formula	space group	functional	resistivity–MFP product [10⁻¹⁶ Ω m²]	minimum ρλ over the transport axes [10⁻¹⁶ Ω m²]	ρ0λ along the worst transport axis [10⁻¹⁶ Ω m²]	transport spin polarization (negative if minority spins dominate) [%]
rhombohedral SnHg2Se2	No. 166	r2SCAN+rVV10	16.1	14.9	19.2	0.00
Sc2Pt3Si2	Pbam	r2SCAN	51.8	33.4	118.8	0.00